Task: estimate the DFT-r2SCAN result for Zr$_{4}$V$_{3}$Fe$_{3}$W$_{2}$ (R$\bar{3}$m, No. 166).
Answer: near-Fermi-level density of states (DOS, window half-width ≈ 0.4 eV) 1.000 states/eV per atom, electron spin polarization in an energy window around E$_{F}$ 13.04 % and maximum atom-resolved spin moment 2.447 Bohr magnetons

Q: What does DFT-PBEsol give for Mn$_{2}$FeCo$_{5}$Ni$_{12}$ (Pm, No. 6)?
A: The near-Fermi-level density of states (DOS, window half-width ≈ 0.4 eV) is 1.120 states/eV per atom, the electron spin polarization in an energy window around E$_{F}$ is -42.62 %, the maximum atom-resolved spin moment is 3.012 Bohr magnetons and the ΔH$_{mix}$ relative to MnFe$_{3}$Ni$_{6}$ (P21/m) and MnCo$_{3}$Ni$_{6}$ (P21/m) is -1.899 meV atom⁻¹.

Q: What does HISS give for Hf$_{3}$TaSb$_{4}$ (R3, No. 146)?
A: The near-Fermi-level density of states (DOS, window half-width ≈ 0.4 eV) is 0.274 states/eV per atom.

Task: estimate the DFT-PBEsol result for neutral antisite Al on the Ga sublattice in ordered HfGa$_{0.5}$Al$_{1.5}$ (R$\bar{3}$m, No. 166) (supercell of 24 atoms).
Answer: near-Fermi-level density of states (DOS, window half-width ≈ 0.4 eV) 0.368 states/eV per atom

Task: estimate the DFT-PBEsol result for O incorporated on the N sublattice in Sc$_{4}$SnBiN$_{2}$ (P$\bar{6}$m2, No. 187) (site fraction 1/8).
Answer: near-Fermi-level density of states (DOS, window half-width ≈ 0.4 eV) 0.442 states/eV per atom

Task: estimate the OFR2 result for AuAl (P-31m).
Answer: near-Fermi-level density of states (DOS, window half-width ≈ 0.4 eV) 0.205 states/eV per atom

Q: What does HSEsol give for Hf2Ta3Ge4 (P21/c)?
A: The near-Fermi-level density of states (DOS, window half-width ≈ 0.4 eV) is 0.302 states/eV per atom.

Q: What does DFT-PBEsol give for Ru substituting for Co (site 4 of 4) in IrCo (R3m) (6.25% Ru) (remark: not the ground state)?
A: The near-Fermi-level density of states (DOS, window half-width ≈ 0.4 eV) is 1.225 states/eV per atom, the electron spin polarization in an energy window around E$_{F}$ is -15.65 %, the net spin magnetic moment per cell is 23.57 Bohr magnetons and the maximum atom-resolved spin moment is 1.730 Bohr magnetons.

Task: estimate the vdW-DF-cx result for Na substituting for Cr in C15 NbCr2 (Fd-3m) (1 in 16).
Answer: near-Fermi-level density of states (DOS, window half-width ≈ 0.4 eV) 0.948 states/eV per atom

Task: estimate the r2SCAN+SOC result for Cd substituting for Al (5-fold site) in La2AuZn4Al3 (P-4m2) (1 in 12).
Answer: near-Fermi-level density of states (DOS, window half-width ≈ 0.4 eV) 0.457 states/eV per atom

Q: What does r2SCAN+rVV10 give for As incorporated on the Se sublattice (site 1 of 5) in ordered PtS$_{0.25}$Se$_{1.25}$Te$_{0.5}$ (P3m1, No. 156) (site fraction 1/15)?
A: The near-Fermi-level density of states (DOS, window half-width ≈ 0.4 eV) is 0.259 states/eV per atom.

Q: What does r2SCAN+SOC give for Sn incorporated on the Mg sublattice in Mg$_{3}$La$_{4}$ (Cmmm, No. 65) (site fraction 1/12)?
A: The near-Fermi-level density of states (DOS, window half-width ≈ 0.4 eV) is 1.263 states/eV per atom.